Calculated properties

c-indium oxide, nearest-neighbor V_O–Hf_In pair, 6-fold O-coordinated In site, mean distance 2.19 Å, total magnetic moment 1 μB for q = +2 and 0 μB for q = +1
functional: DD-r2SCAN
remark: the pair isn't bound at some charges; such values missed their lab check
lattice relaxation energy in charge state +2, starting from the relaxed structure of charge state +1: 0.87 eV
Huang–Rhys factor in charge state +2, starting from the geometry of charge state +1: 39
effective mode energy in charge state +2, one-dimensional +2/+1 configuration coordinate: 18 meV
effective mode energy in charge state +1, one-dimensional +2/+1 configuration coordinate: 18 meV

amorphous Ga-Zn mixed oxide with a molar Ga-to-Zn ratio of 5:1, Ga atom (with a share of the trapped electrons; neighbours O at 1.86, 1.88 and 1.90 Å; nearest metal Ga at 2.40 Å; 2.78 Å from the defect) at interstitial H (charge -1; as a hydroxyl; nearest metals Ga at 2.5 Å, Ga at 2.8 Å, Ga at 2.8 Å, Ga at 2.8 Å and Zn at 3.2 Å)
functional: r2SCAN ΔSCF
remark: not checked against measurements; a learned potential made the glass; metals trap two of the electrons; without the cell's charged background, about 0.2 eV higher per unit of positive charge
ΔBE(Ga 2p) relative to the Ga mean in the defect-free film: -0.66 eV

inward diffusion of N at the Si/Ti-terminated TiSi(210) surface, axes b < c < a, the most weakly bound atom of an adsorbed layer of 5.1 N atoms/nm² (5 per cell), with the others left on the surface, from its most stable site on the surface to that up to 2.15 Å deep
functional: RPBE on rescaled rev-vdW-DF2 geometries
remark: not checked against measurements
overall ΔE‡ (no ZPE correction): 1.14 eV

calcium oxide in Fm-3m, under [111] uniaxial tensile stress
functional: DFT-r2SCAN
strain energy at 15% tensile strain: 191.1 meV per atom
strain energy at 17.5% tensile strain: 258.5 meV per atom

C on Si's site with added H near the interface of nitrided SiO2 on 4H-SiC(11-20), 2.3 Å into the 4H-SiC from interface 1
functional: DFT-HSE06
remark: one site in one model; not checked against measurements
H binding energy at fixed charge state q = -1 (free-atom reference, positive = bound): 3.29 eV
energy cost of removing the bound H as a free atom with E_F at the conduction band edge of 4H-SiC: 2.98 eV

dissociation of adsorbed CH₃CH₂CH into adsorbed CH₃CH₂C and H on the Si/Ti-terminated Ti₅Si₃(0001) surface
functional: optB88-vdW//rev-vdW-DF2
remark: not checked against measurements; the program warned about an electronic state
energy of reaction with all species adsorbed separately: -1.08 eV

Ge atom at the [1-210]-axis symmetric tilt grain boundary on the (20-21) plane of hcp Ru, Γ = 1/0.72 atoms/nm²
functional: DFT-r2SCAN
remark: only its sign was checked against measurements; the host has moments that may be an artifact
Rice-Wang strengthening energy per solute atom (positive = strengthening, negative = embrittling), solute in its most stable site on either fracture surface: -1.43 eV
change in work of separation per unit area (solute at its most stable site on either fracture surface): -0.32 J/m^2

non-crystalline In–Ga–Zn oxide with [In]:[Ga]:[Zn] = 1:2:1, Ga atom (neighbours O at 1.83, 1.86 and 1.92 Å; H at 1.54 Å; nearest metal In at 3.09 Å; 1.54 Å from the defect) at an O vacancy holding two H (charge 0; as two H on metals; the missing O was bonded to 2 Ga and 1 Zn; nearest metals Ga at 1.7 Å, Zn at 2.6 Å, Ga at 2.6 Å, Ga at 3.1 Å and Ga at 3.1 Å)
functional: LAK on r2SCAN geometries
remark: such values missed their lab check; a learned potential made the glass; includes a lasting rearrangement of the glass
⁷¹Ga C_Q: -26.0 MHz
η (EFG): 0.58

gaseous MoOBr2, name: dibromooxomolybdenum
functional: G0W0@ωB97X-D3(BJ)//ωB97X-D3(BJ)
remark: not checked against measurements
ionization energy of occupied level 1, counted from the highest, degenerate levels grouped: 9.3 eV
ionization energy of occupied level 2, counted from the highest, degenerate levels grouped: 10.0 eV
ionization energy of occupied level 3, counted from the highest, degenerate levels grouped: 11.1 eV
ionization energy of occupied level 4, counted from the highest, degenerate levels grouped: 11.5 eV
ionization energy of occupied level 5, counted from the highest, degenerate levels grouped: 11.5 eV
ionization energy of occupied level 6, counted from the highest, degenerate levels grouped: 12.0 eV

α-cristobalite SiO2(101) with 4.9 single silanols per nm², band of the umbrella of CH3 bonded to Si (3 modes per cell) at the reacting site before the step O-SiMe3* + AlCl3 → O-AlCl2* + SiMe3Cl (earlier: SiMe3(NMe2) binds at O-H and loses NMe2 as HNMe2), 1.6 nm² cell
functional: rev-vdW-DF2
remark: not checked against measurements
infrared band strength per cell for out-of-plane polarisation: 17 km/mol

clean β-Si₃N₄(0001) surface, C atom (in C2F3; bonded to 2 F and C, and to Si of the surface) of reacted hexafluorobutadiene (split into C2F3 (on N and Si), C2F2 (on N and Si) and F (on Si)), surface coverage 0.67 nm⁻²
functional: r2SCAN on r2SCAN+rVV10 geometries
remark: the surface is metastable, as it has a lower form; other products may be lower; less sure, as electrons probably drifted into a level that the hole pulls down
Bader charge of C with the core hole (hole charge included): 0.09 e
extra electrons in the adsorbate's Bader volumes with the core hole relative to the ground state (overestimate of charge transfer): 0.51

4H-silicon carbide in P6₃mc, nearest-neighbor Mg_Si–Al_Si pair, 4H polytype, charge 0, spin 3/2, on the hexagonal site of Si and the quasi-cubic site of Si, about Cs symmetry, nucleus: C with 3 Si at 1.86 Å and 1 Mg at 2.13 Å, 3.42 Å from the atom with the most spin, mean of 2 alike
functional: DD-PBE0 on HSE06 geometries
isotropic ¹³C hyperfine coupling constant: 10.8 MHz
¹³C anisotropic hyperfine parameter b (A∥ = a + 2b): 12.8 MHz
net unpaired spin inside the atomic Voronoi polyhedron: 0.413 electrons

single Co_ad on Co-substituted Al(111) (top-layer Co atomic fraction 0.25)
functional: RPBE
remark: not checked against measurements; the adatom is metastable, as it's lower once it enters or rearranges the surface; it may sink or react before it hops; the adatom is partly embedded, or the surface buckles under it; probably depends on the cell's size; the clean slab's structure differs between functionals; the added element's arrangement is assumed
ΔE_hop, second easiest direction: 2.590 eV

gaseous EtC≡CEt, name: 3-hexyne
functional: binary-encounter-Bethe (BEB) theory on G0W0 levels//ωB97X-D3(BJ)
remark: this method missed its lab check
maximum total electron ionization cross section σ_max: 16.1 Å²

reactant-side complex (gas-phase ligand exchange, Co(CH₂CHCH₂)(CO)₃ + AlI₃ → CoI(CO)₃ + Al(CH₂CHCH₂)I₂), multiplicity: singlet
functional: r2SCAN-D4//ωB97X-D3(BJ)
remark: not checked against measurements
ΔH_298 with respect to the isolated reactants: -42.9 kJ mol⁻¹

Pd adatom on bare TaC(100), no chemical reaction with the support
functional: RPBE
remark: the same calculation in r2SCAN+rVV10 missed its lab check
adatom adsorption energy vs. free atom, sign chosen so that positive means bound: 2.64 eV

non-crystalline In–Ga–Zn oxide with [In]:[Ga]:[Zn] = 1:4:1, In atom (bonded to 6 O; 3.72 Å from the defect) at an O vacancy holding one H (charge -1; as H on metal; the missing O was bonded to 1 In, 2 Ga and 1 Zn; nearest metals Zn at 2.1 Å, In at 2.2 Å, Ga at 2.2 Å, Ga at 2.8 Å and Zn at 3.1 Å)
functional: DFT-r2SCAN
remark: such values missed their lab check, which had only other elements; a learned potential made the glass; it may ionize in a larger cell; metals trap two of the electrons, and in HSE06 such forms are almost never as stable as charge +1
indium-115 quadrupolar coupling C_Q: -44 MHz
η (EFG): 0.03

ferroelectric Pca2_1 ZrO₂(001) film sandwiched between Ti-terminated TiN(111) electrodes under short-circuit conditions, 8 cation planes thick, rock-salt TiN strained to fit the film, abrupt single-domain model, polarization counted from cubic fluorite, with 1/2 N added for each outermost cation at its top interface, polarized toward the top interface
functional: spin-polarized r2SCAN+rVV10 on geometries relaxed without spin
remark: the same calculation in HSE06 missed its lab check
electron injection barrier at the electrode from which the polarization points away: 0.89 eV
electron injection barrier at the electrode to which the polarization points: 0.52 eV
Schottky barrier for holes Φ_Bp (P away from the contact): 3.53 eV
hole Schottky barrier height with polarization pointing toward the interface: 3.90 eV

amorphous Ga-Zn oxide (Ga:Zn = 2:1), O atom (of those within 4 Å) whose 1s level changes most at an O vacancy (charge 0)
functional: HSE06 ΔSCF on r2SCAN geometries
remark: not checked against measurements; a learned potential made the glass; some sites include a lasting rearrangement of the glass
O 1s core-level shift (CLS) averaged over 32 sites and referenced to the mean O binding energy in the defect-free film: -0.16 eV
XPS binding-energy shift of O 1s from the oxygen average in the defect-free film (lowest value among 32 sites): -1.42 eV
O 1s core-level binding energy shift relative to the O average in the defect-free film (maximum over 32 sites): 0.90 eV
1σ spread of the O 1s core-level binding-energy shift over 32 sites: 0.55 eV
relative O 1s binding energy (O mean in the defect-free film set to zero), mean across the 11 sites with 2 Ga + 1 Zn coordination: -0.30 eV
mean O 1s core-level binding-energy shift over the 13 sites bonded to 3 Ga (relative to the O mean in the defect-free film): 0.05 eV

Ir(C₂H₄)₂(acac)/purge/H₂O/purge cycle for thermal ALD of Ir on Ir(211), doses: 10 Pa for 2 s then 100 Pa for 10 s, with 5 s purges, acac: acetylacetonate
functional: a mean-field microkinetic model on rev-vdW-DF2 (worse than guessing on published processes)
remark: this model missed its lab check; every site acts as a step edge in the model; the model has no sink for the precursor's carbon, so any that stays limits growth; self-limited growth, with solid C favoured
net Ir growth per cycle at 200 °C: 0.81 atoms/nm²

SiO2 on Si0.75Ge0.25(001) strained to Si, Si atom (bonded to 3 Si at 2.32 to 2.36 Å and 1 Ge at 2.39 Å; 3.9 Å from the defect's centre; 6.3 Å into the Si0.75Ge0.25 from the interface) at a Ge vacancy (charge -1; spin moment 1 μB; 6.3 Å into the Si0.75Ge0.25 from the interface) in a stack
functional: PBEsol ΔSCF on HSE06 geometries
remark: atoms' shifts narrowly missed their lab check; one small model of the interface; the alloy is an ordered stand-in; the mean of any spin-split line; the frozen core made Si's shifts 12% too large in test molecules
Si 2p binding energy minus its average over interior sites of the Si₀.₇₅Ge₀.₂₅ without the defect: -0.53 eV

B- and P-doped silica glass with B:P:Si = 3:2:14 (simulated as Si₂₈B₆P₄O₇₅), reaction P=O + H2 → P(H)-OH of one molecule with one P=O bond, averaged over 3 representative bonds
functional: rev-vdW-DF2 on r2SCAN+rVV10 geometries
remark: barely checked against measurements; the glass is a bond-switching model; probably about 0.2 eV too low, to judge by coupled cluster on molecules
TS energy (relative to the isolated molecule and bare glass): 2.11 eV
E_TS − E(lowest state of the molecule beside the bond): 2.05 eV

Cl-covered Ge(110), reaction PH3(g) + Cl* → PH2* + HCl(g) (exchange with a surface group; the two bonds swap partners) at a surface Ge atom, 1.36 nm² cell
functional: r2SCAN+rVV10
remark: not checked against measurements; includes the strain of a crowded layer
precursor-state adsorption energy before reaction (negative = bound): -0.21 eV
E(separated products) − E(separated reactants): 0.05 eV
energy of the adsorbed products relative to the separated reactants, before desorption: -0.15 eV
ΔE_des of the gaseous product: 0.20 eV

InGaZnO₄ quenched into the amorphous state at 3 K ps⁻¹, Zn atom (neighbours O at 1.91, 1.96 and 2.11 Å; H at 1.56 Å; nearest metal Ga at 2.88 Å; 1.56 Å from the defect) at an O vacancy holding one H (charge -1; as H on metal; the missing O was bonded to 1 In, 1 Ga and 1 Zn; nearest metals Ga at 1.6 Å, In at 1.9 Å, Zn at 1.9 Å, Ga at 3.2 Å and In at 3.5 Å)
functional: LAK on r2SCAN geometries
remark: such values missed their lab check; a learned potential made the glass; metals trap two of the electrons, and in HSE06 such forms are almost never as stable as charge +1; includes a lasting rearrangement of the glass; the sign means little, as η is near 1
⁶⁷Zn quadrupolar coupling constant C_Q: -30.4 MHz
η (EFG): 0.98